{"compound": "InPt6Ti", "space_group": "#123", "system": "neutral N interstitial defect, 32-atom host supercell", "method": "r2SCAN", "largest host-atom relaxation distance [Å]": 0.187}
{"compound": "Co3Ga2Zn", "space_group": "#123", "system": "Al replacing Co (next to 8 Ga), 1-in-12 replacement", "method": "PBEsol", "energy of substitution [eV]": 1.29}
{"compound": "ordered Ba0.5Sr0.5O", "space_group": "#65", "method": "optPBE-vdW", "ΔHf [eV atom⁻¹]": -2.76}
{"compound": "AlAu2Zn2", "space_group": "#36", "system": "(110) face, film thickness 12.5 Å", "method": "HSE06", "calculated bandgap [eV]": 0.00}